First-principles data

At the optPBE-vdW level, Pt9Cu2Ga (P4/mmm) shows a density of states within about 0.4 eV of the Fermi energy of 0.817 states/eV per atom.
At the r²SCAN+SOC level, a Ga_Ge center (site 1 of 8) in TaNb2MoGe8 (Pm) (1 in every 16 substituted) shows a density of states within about 0.4 eV of the Fermi energy of 0.487 states/eV per atom.
At the rMS-RPBEl level, Al substituting for Ti (6-fold site) in Ti3C2Si (P63/mmc) (1 in 24) shows a density of states within about 0.4 eV of the Fermi energy of 0.292 states/eV per atom.
According to optPBE-vdW, Al substituting for Ga in V5Ga2Si (I4/mcm) (25% Al) has a density of states within about 0.4 eV of the Fermi energy of 0.636 states/eV per atom.
According to r²SCAN, NbPd5 (C2/m) has a density of states within about 0.4 eV of the Fermi energy of 0.745 states/eV per atom.
At the HSE level, a Si_Ni^{×} center in Mg2Ni3Si (R-3m) (supercell size: 24 atoms) shows a density of states within about 0.4 eV of the Fermi energy of 0.314 states/eV per atom.
According to LDA, a Bi_i^{×} center in Ca2BiAs (P4/mmm) (supercell size: 32 atoms) has a density of states within about 0.4 eV of the Fermi energy of 0.457 states/eV per atom.
According to optPBE-vdW, a Zn_Ge center in Nb2BGe (P63/mmc) (1 in every 8 substituted) has a density of states within about 0.4 eV of the Fermi energy of 0.471 states/eV per atom.
According to r²SCAN, Ti6C3N2 (C2/m) has a density of states within about 0.4 eV of the Fermi energy of 0.342 states/eV per atom.
At the vdW-DF-C09 level, a Ta_W^{×} center in Ta2NbWC3 (R3m) (supercell size: 28 atoms) shows a density of states within about 0.4 eV of the Fermi energy of 0.371 states/eV per atom.
At the mTASK level, a V_Ca^{×} center in Ca3La5Se8 (R-3m) (supercell size: 32 atoms) shows a density of states within about 0.4 eV of the Fermi energy of 0.362 states/eV per atom.
At the HSE level, Ba substituting for La in Rb2LaOsO6 (Fm-3m) (1 in 4) shows a density of states within about 0.4 eV of the Fermi energy of 0.238 states/eV per atom.